First-principles data

With r²SCAN, we obtain for the O–N complex (Oᵢ–N(Ge)) in Ge (net spin 0 μB at charge +1 and 1 μB at charge 0) (remark: depends on the cell's size; such barriers missed their lab check, and real ones can be far lower) a hole capture barrier E_b (classical, CCD, initial charge state q = 0) of 0.09 eV.
Calculations on V_O–N complex near the a-HfO₂/a-In₃GaZn₂O₈ interface (0.1 Å into the amorphous HfO2 from interface 1) with HISS (remark: one site in one model; shallow levels aren't counted; includes a wider rearrangement of the stack; a more oxidized form may be more stable) yield a stable charge state at the VBM of amorphous In₃GaZn₂O₈ of 5 e.
Calculations on a Se-on-As substitution in ordered AlSb₀.₇₅As₀.₂₅ [P4̄3m] (an ordered alloy) with DD-RSH-CAM + a hydrogenic model with r²SCAN's band mass (remark: spin-orbit coupling matters here, and is left out; this method missed its lab check) yield a donor level (+/0) above E_v of 1.45 eV and a donor level (+/0) below E_c of 0.02 eV.
Calculations on the reaction AlH(Me-amd)* → AlH* + Me-amd* on Al/Cu-terminated η2-CuAl(001) (axes b < c < a) (Me-amd: N,N'-dimethylacetamidinate) with rev-vdW-DF2 (remark: this method missed its lab check) yield an intrinsic activation energy of the surface step, from the adsorbed reactant of 0.80 eV.